Computed values

transition-state theory on r2SCAN+rVV10 run on amorphous Si3N4 with surface densities of 4.3 NH2 and 4.3 NH per nm², reaction imidazole → N2C3H3* + H* (by N-H scission, opening one of the surface's Si-N bonds), lateral cell area 1.16 nm², under 10 Pa of gas (remark: this method missed its lab check on sticking probabilities; its edge-sharing tetrahedra may be unusually reactive; one patch of a glass that a learned potential made; the slab has a lower form) finished: Arrhenius parameter Ea for the rate constant from the adsorbed state at 250 °C = 0.98 eV, log₁₀ of the Arrhenius prefactor for the surface reaction starting from the adsorbed state, in s⁻¹, at 250 °C = 12.5, log10[k(250 °C)/s⁻¹] for the adsorbed precursor state reacting = 3.1, log10 of the reverse rate constant in s⁻¹ at 250 °C = 4.7, base-10 logarithm of the per-site forward rate in s⁻¹ at 250 °C, assuming no reverse reaction = -1.4
transition-state theory on rev-vdW-DF2//r2SCAN+rVV10 run on non-crystalline Al2O3 with 7.2 surface OH groups per square nanometer, reaction O-H* + AlMe2(OiPr) → O-AlMe(OiPr)* + CH4 (AlMe2(OiPr) = isopropoxodimethylaluminium) at a full inhibitor layer of aniline (bound by aniline + OH* → C6H6N* + H2O; 4.5 per nm²), less one molecule per cell,, lateral cell area 1.11 nm², under 10 Pa of gas (remark: not checked against measurements; an unconfirmed saddle; one patch of a glass that a learned potential made; other bonds change too; the slab has a lower form; with estimated vibrations) finished: Arrhenius parameter Ea for the rate constant from the adsorbed state at 250 °C = 0.56 eV, log10[k(250 °C)/s⁻¹] for the adsorbed precursor state reacting = 7.1, log10 of the reverse rate constant in s⁻¹ at 250 °C = 3.3, log10 of the reactive sticking coefficient at 250 °C = -8.8
transition-state theory on rev-vdW-DF2//r2SCAN+rVV10 run on clean Cu(111), reaction [C5H7O2]* + Hf(NMe2)4 → NMe2* + [C5H7O2]Hf(NMe2)3* (Hf(NMe2)4 = tetrakis(dimethylamido)hafnium) at a full inhibitor layer of acetylacetone (enol) (bound by Hacac → C5H7O2* + ½ H2; 2.7 per nm²), lateral cell area 1.48 nm², under 10 Pa of gas (remark: not checked against measurements; an unconfirmed saddle; includes a rearrangement of the surface; with estimated vibrations) finished: Arrhenius parameter Ea for the rate constant from the adsorbed state at 250 °C = 0.85 eV, log10[k(250 °C)/s⁻¹] for the adsorbed precursor state reacting = 4.9, base-10 logarithm of the per-site forward rate in s⁻¹ at 250 °C, assuming no reverse reaction = -3.3
transition-state theory on optB88-vdW//r2SCAN+rVV10 run on disordered RuO2 layer on Ru(0001), with 3.8 OH per nm² (a model of ruthenium's native oxide), reaction OH* + BuSH → SBu* + H2O (BuSH = butanethiol), 1.57 nm² cell, gas at 10 Pa (remark: r2SCAN+rVV10 missed its lab check on sticking probabilities; its electronic state is in doubt; one patch of a glass that a learned potential made) finished: Arrhenius parameter Ea for the rate constant from the adsorbed state at 250 °C = 0.88 eV, log10[k(250 °C)/s⁻¹] for the adsorbed precursor state reacting = 4.4, log10 of the reverse rate constant in s⁻¹ at 250 °C = 2.2, log10 of the reactive sticking coefficient at 250 °C = -0.1
transition-state theory on optB88-vdW//r2SCAN+rVV10 run on clean W(110), reaction Mo(PhEt)2 → C16H19Mo* + H* (by C-H scission; Mo(PhEt)2 = bis(ethylbenzene)molybdenum) at a full inhibitor layer of (dimethylamino)trimethylsilane (bound by SiMe3(NMe2) → SiC5H14N* + ½ H2; 2.0 per nm²), lateral cell area 1.48 nm², under 10 Pa of gas (remark: not checked against measurements; an unconfirmed saddle; other bonds change too; the inhibitors move aside, over an unknown barrier; with estimated vibrations) finished: Arrhenius parameter Ea for the rate constant from the adsorbed state at 250 °C = 1.78 eV, log10[k(250 °C)/s⁻¹] for the adsorbed precursor state reacting = -5.5, log10 of the reverse rate constant in s⁻¹ at 250 °C = 8.6
transition-state theory on r2SCAN+rVV10 run on bare Mo(110), reaction Mo(PhEt)2 → C16H19Mo* + H* (by C-H scission; Mo(PhEt)2 = bis(ethylbenzene)molybdenum) at a full inhibitor layer of acetic acid (bound by AcOH → C2H3O* + O* + ½ H2; 3.9 per nm²), less one molecule per cell,, 1.54 nm² cell, gas at 10 Pa (remark: not checked against measurements; an unconfirmed saddle; the adsorbed precursor is ionized, so this holds only at about one per cell; the inhibitors move aside, over an unknown barrier; with estimated vibrations) finished: Arrhenius parameter Ea for the rate constant from the adsorbed state at 250 °C = 0.15 eV, log₁₀ of the Arrhenius prefactor for the surface reaction starting from the adsorbed state, in s⁻¹, at 250 °C = 12.5, log10[k(250 °C)/s⁻¹] for the adsorbed precursor state reacting = 11.0
transition-state theory on r2SCAN+rVV10 run on non-crystalline SiO2 with 4.1 surface OH groups per square nanometer, reaction W(CO)6 → W(CO)5* + CO at a full inhibitor layer of (dimethylamino)trimethylsilane (bound by SiMe3(NMe2) + H* → SiC3H9* + C2H7N; 2.8 per nm²), less one molecule per cell,, lateral cell area 1.45 nm², under 10 Pa of gas (remark: not checked against measurements; one patch of a glass that a learned potential made; the slab has a lower form; with estimated vibrations) finished: Arrhenius parameter Ea for the rate constant from the adsorbed state at 250 °C = 1.66 eV, log₁₀ of the Arrhenius prefactor for the surface reaction starting from the adsorbed state, in s⁻¹, at 250 °C = 12.1, log10[k(250 °C)/s⁻¹] for the adsorbed precursor state reacting = -3.9, log10 of the reverse rate constant in s⁻¹ at 250 °C = 8.1, Arrhenius-form activation energy for release of the gaseous product from the surface at 250 °C = 0.08 eV, log10 of the pre-exponential factor for product desorption in s⁻¹ at 250 °C = 13.7
transition-state theory on optB88-vdW//r2SCAN+rVV10 run on clean Ru(0001), reaction RuCpEt(CO)2 → C9H9O2Ru* + H* (by C-H scission; RuCpEt(CO)2 = dicarbonyl(cyclopentadienyl)(ethyl)ruthenium) at a full inhibitor layer of butanethiol (bound by BuSH → C4H9S* + ½ H2; 5.7 per nm²), less one molecule per cell,, lateral cell area 1.57 nm², under 10 Pa of gas (remark: not checked against measurements; an unconfirmed saddle; with estimated vibrations) finished: Arrhenius parameter Ea for the rate constant from the adsorbed state at 250 °C = 1.42 eV, log10[k(250 °C)/s⁻¹] for the adsorbed precursor state reacting = -2.7, log10 of the reverse rate constant in s⁻¹ at 250 °C = 6.0, log10 of the reactive sticking coefficient at 250 °C = -13.9